DFT results

| formula | space group | case | theory | remark | result |
|---|---|---|---|---|---|
| MgCdSSe | R3m | -2.4% axial strain in the [0001] direction | PET-OMat-S (machine-learned potential) | without LO-TO splitting | top optical phonon 332 cm⁻¹ |
| In4Ga2As3Sb3 | Amm2 | - | MACE-MPA-0 (machine-learned potential) | without LO-TO splitting | top optical phonon 167 cm⁻¹ |
| Sb2STe2 | - | sheet | DFT-PBEsol | doubtful | electron affinity 4.9 eV |
| TaWS3Se | P3m1 | - | PBE+D3(BJ) | - | energy of formation -0.9 eV per atom |